Computed values

We ran ωB97M-V//r2SCAN+rVV10 on the reaction O-H* + SiH3(NiPr2) → O-SiH3* + HNiPr2 (SiH3(NiPr2) = (diisopropylamino)silane) on a-SiO2 with a surface OH coverage of 4.1 per nm² (1.45 nm² supercell) (remark: r2SCAN+rVV10 missed its lab check on barriers; one patch of a glass that a learned potential made; the reference surface relaxed to a lower form; the slab has a lower form) and found that its activation energy Ea referenced to the adsorbed state is 0.20 eV and its transition-state energy referenced to the reactants at infinite separation is -0.89 eV.

We ran rev-vdW-DF2//r2SCAN+rVV10 on the etch step (*Si)2(*SiF)SiF + HF(g) → (*Si)(*SiF)SiF2 + *SiH (HF breaking the Si-Si back bond; doped with As; As in place of a subsurface Si, two bonds from the site) on F-terminated Si(100)-(2×1) (one F per dimer atom) (1.18 nm² surface cell) (remark: r2SCAN+rVV10 missed its lab check on barriers; a state is metallic, and so sensitive to the k-mesh; for very heavy doping, and the dopant's effect is uncertain by about 0.1 eV) and found that its forward barrier from the adsorbed state is 1.54 eV, its ΔE‡ measured from the separated reactants is 1.17 eV and its back-reaction barrier is 1.78 eV.